Ag3Cd (space group Pm-3m) | HSE06 | computed band-gap energy 0.00 eV
MnSn (space group P6/mmm), (10-10) surface, 7.7 Å film | HISS | computed band-gap energy 0.00 eV
MnRh2Ga (space group Fm-3m), (110) facet, 8.4 Å slab | HISS | computed band-gap energy 0.00 eV
InAl2As3 (space group Cc) | HSE06 | computed band-gap energy 1.96 eV
Ta7Se12 (space group C2/m), two-dimensional (2D) nanosheet, layer count 2 | HISS | computed band-gap energy 0.00 eV
Pd2Te3 (space group R-3c), (10-11) facet, 5.8 Å slab | HSE06 | computed band-gap energy 0.00 eV
SiGeC4N8 (space group P-43m) | evGW@r2SCAN (remark: doubtful: the step to a band edge, which was taken from another method's bands, may not hold here) | computed band-gap energy 7.39 eV
NbRh2Al3 (space group P4/mmm), (110) facet, 4.2 Å slab | HSEsol+SOC | computed band-gap energy 0.00 eV
Ca2Cu2PAs (space group P-6m2), (11-20) surface, 6.1 Å film | PBEsol | computed band-gap energy 0.37 eV
Y6GaTe5 (space group C2/m), (010) surface, 12.8 Å film | HSE06 | computed band-gap energy 0.00 eV
WNi4 (space group I4/m), (101) facet, 9.0 Å slab | r2SCAN | computed band-gap energy 0.00 eV
Zr6C3O2 (space group C2/m), (110) facet, 9.4 Å slab | HSE06 | computed band-gap energy 0.00 eV
V2CrCo (space group P4/mmm) | r2SCAN (remark: doubtful) | computed band-gap energy 0.00 eV
Pt3Ga (space group I4/mcm), (101) facet, 6.7 Å slab | TM | computed band-gap energy 0.00 eV
Co2Si3, (0001)-cut slab, thickness of about 9 Å, with substitution of the outermost Si by Ge | LDA | computed band-gap energy 0.00 eV
Pd8CuGe2 (space group Immm), (001) facet, 17.2 Å slab | HSE06 | computed band-gap energy 0.00 eV